Computed values

rhombohedral GaPdSrBa (R3m) by r2SCAN -> D$_{calc}$ 4.537 g/cm3, mean NN distance 2.958 Å, a 4.468 Å, unit cell dimension c 25.47 Å, ⟨d⟩ from the Pd site to its 3 NNs 2.580 Å
Ba5V4O15 (P-3m1) by r2SCAN -> D$_{calc}$ 5.952 g/cm3, mean NN distance 2.004 Å, a 5.628 Å, unit cell dimension c 11.50 Å, mean radius of the first coordination shell around the vanadium site 1.849 Å
SrMgAl2Ge2 (P-3m1) by r2SCAN -> D$_{calc}$ 3.984 g/cm3, mean NN distance 2.802 Å, a 4.592 Å, unit cell dimension c 7.102 Å, ⟨d⟩ from the Al site to its 3 NNs 2.679 Å
tetragonal Ag$_2$Hf (P4/nmm) by PBEsol -> D$_{calc}$ 11.90 g/cm3, mean NN distance 2.861 Å, a 3.151 Å, unit cell dimension c 11.08 Å, ⟨d⟩ from the Hf site to its 12 NNs 3.042 Å
monoclinic K$_3$Cs$_3$Br$_2$ClI$_3$ (Cm) by r2SCAN -> D$_{calc}$ 3.318 g/cm3, mean NN distance 3.429 Å, a 8.688 Å, b 15.04 Å, unit cell dimension c 8.849 Å, β (conventional cell) 109.1 deg
monoclinic ZnSn$_2$PbSe$_4$ (Cm) by r2SCAN -> D$_{calc}$ 5.984 g/cm3, mean NN distance 2.610 Å, a 16.08 Å, b 4.151 Å, unit cell dimension c 7.093 Å, β (conventional cell) 104.5 deg
InAlNSb (R3m) by r2SCAN -> D$_{calc}$ 5.792 g/cm3, mean NN distance 2.328 Å, a 3.266 Å, unit cell dimension c 51.68 Å, ⟨d⟩ from the N site to its 4 NNs 2.071 Å
orthorhombic GaPt$_3$Ba$_2$ (Pmm2) by PBEsol -> D$_{calc}$ 10.16 g/cm3, mean NN distance 2.750 Å, a 4.279 Å, b 4.527 Å, unit cell dimension c 7.839 Å, ⟨d⟩ from the Pt site to its 3 NNs 2.576 Å
rhombohedral Pb$_3$Ge$_2$S$_2$Se$_3$ (R3m) by r2SCAN -> D$_{calc}$ 6.849 g/cm3, mean NN distance 2.810 Å, a 4.127 Å, unit cell dimension c 52.66 Å, ⟨d⟩ from the Ge site to its 6 NNs 2.859 Å
tetragonal WMoGa$_2$O$_8$F$_2$ (P$\bar{4}$m2) by HSE06 -> D$_{calc}$ 5.251 g/cm3, mean NN distance 1.805 Å, a 6.769 Å, unit cell dimension c 4.039 Å, mean nearest-neighbour (NN) distance of molybdenum for a coordination number of 4 1.748 Å, mean nearest-neighbour (NN) distance of tungsten for a coordination number of 4 1.764 Å
monoclinic Lu$_4$O$_4$HF$_3$ (Pm) by HSE06 -> D$_{calc}$ 9.166 g/cm3, mean NN distance 2.253 Å, a 6.451 Å, b 3.721 Å, unit cell dimension c 6.563 Å, β (conventional cell) 109.1 deg
tetragonal AlScSi (I4$_1$md) by r2SCAN -> D$_{calc}$ 3.014 g/cm3, mean NN distance 2.543 Å, a 3.892 Å, unit cell dimension c 14.55 Å, ⟨d⟩ from the Sc site to its 12 NNs 3.042 Å
SiTiN2O (I4mm) by r2SCAN -> D$_{calc}$ 3.236 g/cm3, mean NN distance 1.760 Å, a 3.565 Å, unit cell dimension c 9.689 Å, ⟨d⟩ from the Si site to its 5 NNs 1.819 Å
cubic NaTaO3 (Pm-3m) by HSE06 -> D$_{calc}$ 6.839 g/cm3, mean NN distance 2.133 Å, a 3.940 Å, ⟨d⟩ from the Na site to its 12 NNs 2.786 Å [experimental value: a = 3.89 Å (E2_1 (perovskite type)); NaTaO3 (perovskite type, Pnma): density 7.119 g/cm³ (X-ray cell volume)]
Cs5AuO2Te (P4/mmm) by r2SCAN -> D$_{calc}$ 4.826 g/cm3, mean NN distance 2.769 Å, a 5.988 Å, unit cell dimension c 9.798 Å
Lu3AgO6 (P-1) by HSE06 -> D$_{calc}$ 9.410 g/cm3, mean NN distance 2.084 Å, a 3.471 Å, b 5.453 Å, unit cell dimension c 6.962 Å, ⟨d⟩ from the Ag site to its 4 NNs 1.986 Å
TiWSe2Te2 (P-6m2) by r²SCAN+rVV10 -> D$_{calc}$ 7.503 g/cm3, mean NN distance 2.652 Å, a 3.469 Å, unit cell dimension c 13.69 Å, ⟨d⟩ from the Ti site to its 6 NNs 2.734 Å
rhombohedral RuTiO$_3$ (R$\bar{3}$) by r2SCAN -> D$_{calc}$ 6.297 g/cm3, mean NN distance 1.991 Å, a 5.265 Å, unit cell dimension c 12.98 Å, ⟨d⟩ from the Ru site to its 6 NNs 2.084 Å
Sn4PbGeSi2 (I-4) by r2SCAN -> D$_{calc}$ 5.601 g/cm3, mean NN distance 2.651 Å, a 6.223 Å, unit cell dimension c 12.41 Å, mean nearest-neighbour (NN) distance of germanium for a coordination number of 4 2.683 Å, mean nearest-neighbour (NN) distance of lead for a coordination number of 4 2.859 Å
tetragonal SnAgCu (P4/nmm) by r2SCAN -> D$_{calc}$ 8.190 g/cm3, mean NN distance 2.677 Å, a 4.505 Å, unit cell dimension c 5.797 Å, ⟨d⟩ from the Ag site to its 4 NNs 2.682 Å
monoclinic InRhO$_4$ (P2$_1$/c) by r2SCAN -> D$_{calc}$ 6.726 g/cm3, mean NN distance 1.961 Å, a 5.658 Å, b 4.725 Å, unit cell dimension c 5.497 Å, β (conventional cell) 108.8 deg
orthorhombic RuCr$_3$ (Immm) by r2SCAN -> D$_{calc}$ 8.902 g/cm3, mean NN distance 2.429 Å, a 2.867 Å, b 4.119 Å, unit cell dimension c 8.123 Å, ⟨d⟩ from the Cr site to its 8 NNs 2.486 Å
rhombohedral Ba$_2$NBr (R$\bar{3}$m) by r2SCAN -> D$_{calc}$ 5.219 g/cm3, mean NN distance 2.964 Å, a 4.138 Å, unit cell dimension c 23.73 Å, ⟨d⟩ from the Ba site to its 3 NNs 2.801 Å
InGa4P2Bi3 (R3m) by r2SCAN -> D$_{calc}$ 6.377 g/cm3, mean NN distance 2.535 Å, a 4.300 Å, unit cell dimension c 52.82 Å, ⟨d⟩ from the Bi site to its 4 NNs 2.711 Å